First-principles data

1. orthorhombic ordered RuGe₀.₅Si₀.₅(100) surface [Pmn2₁, orthorhombic], 8.9 Å film: PBE work function φ 4.51 eV
2. AlS (aluminum monosulfide), Ge-on-Al substitution in a sheet, 1 in 18: HSE06 calculated largest gap near E_F 2.628 eV, largest local magnetic moment (spin contribution) 0.159 μB
3. rhombohedral ordered GaAs₀.₈Sb₀.₂ [R3m, rhombohedral]: MACE-MPA-0 (machine-learned potential) lowest ω_opt(Γ) (< 0 if imaginary) 35.52 1/cm
4. hexagonal CoAl (cobalt aluminide) [P-6m2, hexagonal], (11-20) surface plane, 8.1 Å film: PBEsol (remark: doubtful) electron spin polarization in an energy window around E_F -34.33 %
5. YRu3B2 [P6/mmm]: revPBE electronic DOS in a window of about ±0.4 eV centered on the Fermi energy 0.686 states/eV per atom
6. Hf3ZrS5Se3 [Pm], sheet, 1 layer: PBE+D3(BJ) E_vac − E_VBM 5.84 eV
7. rhombohedral CuYOS(11-20) surface [R3m, rhombohedral], 9.5 Å film: HSEsol E_vac − E_CBM 2.18 eV
8. rock-salt zirconium carbide [Fm-3m, cubic], neutral vacancy on the C sublattice, 32-atom cell, Zr-rich: PET-OMat-S (machine-learned potential) defect formation enthalpy ΔH_f -0.67 eV
9. cubic NaAg₃I₄ [P-43m, cubic]: PET-OMAD-S (machine-learned potential) average volume per atom 35.9 Å³ per atom
10. Ba₂SnO₄ (barium orthostannate), (001)-cut slab, about 13 Å thick: r2SCAN E_vac − E_CBM 0.72 eV
11. tetragonal Ti₂CoAl₃(110) surface [P4mm, tetragonal], 6.1 Å film: PBEsol calculated electronic band gap 0.00 eV
12. cubic Ir₂P (diiridium phosphide) [Fm-3m, cubic], (111) surface plane, 12.9 Å film: r2SCAN work function φ 5.00 eV